ωB97M-V//ωB97X-D3(BJ) predicts that the reactant complex of the gas-phase protolysis ScCl3 + (CH3)3CNH2 → Sc((CH3)3CNH)Cl2 + HCl (singlet) (remark: not checked against measurements) has a relative enthalpy at 298 K (vs. separated reactants) of -173.4 kJ mol⁻¹.
r2SCAN-D4//ωB97X-D3(BJ) predicts that the product complex of the gas-phase ligand exchange MoO2F2 + Si2H6 → MoH(O)2F + SiH3SiH2F (singlet) (remark: not checked against measurements) has a relative enthalpy at 298 K (vs. separated reactants) of -5.0 kJ mol⁻¹.
PW6B95-D3(BJ)//ωB97X-D3(BJ) predicts that the reactant complex of the gas-phase protolysis MoOCl4 + CH3CH(CH3)OH → MoO(CH3CH(CH3)O)Cl3 + HCl (singlet) (remark: not checked against measurements) has a relative enthalpy at 298 K (vs. separated reactants) of -70.3 kJ mol⁻¹.
PBE0-D3(BJ)//ωB97X-D3(BJ) gives the reactant complex of the gas-phase reaction Hf(CH3O)3Cp + B(OH)(OSiH3)2 → Hf(OB(OSiH3)2)(CH3O)2Cp + CH3OH (singlet; second reactant: a molecular model of boron's hydroxyl; surface modeled: silica) (remark: not checked against measurements) a relative enthalpy at 298 K (vs. separated reactants) of -74.7 kJ mol⁻¹.
r2SCAN-D4//ωB97X-D3(BJ) gives the reactant complex of the gas-phase oxidative addition Rh(EtCp) + HCl → RhH(EtCp)Cl (triplet) (remark: not checked against measurements) a relative enthalpy at 298 K (vs. separated reactants) of -67.5 kJ mol⁻¹.
PW6B95-D3(BJ)//ωB97X-D3(BJ) gives the encounter complex in the gas-phase addition reaction of MoO₂F₂ with CH₃OH yielding Mo(OHCH₂O)(OH)F₂ (singlet) (remark: not checked against measurements) a relative enthalpy at 298 K (vs. separated reactants) of -56.2 kJ mol⁻¹.
ωB97M-V//ωB97X-D3(BJ) gives the reactant complex of the gas-phase abstraction WH2Cp2 + NH2 → WHCp2 + NH3 (doublet) (remark: not checked against measurements; strong spin-orbit coupling is left out) a relative enthalpy at 298 K (vs. separated reactants) of -15.6 kJ mol⁻¹.
r2SCAN-D4//ωB97X-D3(BJ) predicts that the reactant complex of the gas-phase ligand exchange RhCl(PF3)2 + BH3 → RhH(PF3)2 + BH2Cl (singlet) (remark: not checked against measurements) has a relative enthalpy at 298 K (vs. separated reactants) of -116.2 kJ mol⁻¹.
PBE0-D3(BJ)//ωB97X-D3(BJ) gives the product complex for the gas-phase ligand-exchange reaction SnCl₂ + Si₂H₆ → SnHCl + SiH₃SiH₂Cl (singlet) (remark: not checked against measurements) a relative enthalpy at 298 K (vs. separated reactants) of 24.9 kJ mol⁻¹.
r2SCAN-D4//ωB97X-D3(BJ) predicts that the encounter complex in the gas-phase protolytic reaction of SnCl₂ with HCOOH yielding Sn(HCOO)Cl and HCl (singlet) (remark: not checked against measurements) has a relative enthalpy at 298 K (vs. separated reactants) of -85.0 kJ mol⁻¹.
PBE0-D3(BJ)//ωB97X-D3(BJ) gives the product complex of the gas-phase reaction Al(CH3CH(CH3)O)(CH3)2 + Si(OH)(CH3)(OSiH3)2 → Al(OSi(CH3)(OSiH3)2)(CH3)2 + CH3CH(CH3)OH (singlet; second reactant: a molecular model of a silanol beside a methyl; surface modeled: a low-k organosilicate) (remark: not checked against measurements) a relative enthalpy at 298 K (vs. separated reactants) of -150.0 kJ mol⁻¹.
PBE0-D3(BJ)//ωB97X-D3(BJ) predicts that an intermediate of the gas-phase ligand exchange Ir(acac)(CO)2 + SiH2Cl2 → IrH(CO)2 + SiHCl2OC(CH3)(CHC(CH3)(O)) (singlet, whose only reacting bonds are the old Ir-O and the new Ir-H, off the path; acac: acetylacetonate) (remark: not checked against measurements) has a relative enthalpy at 298 K (vs. separated reactants) of -49.5 kJ mol⁻¹.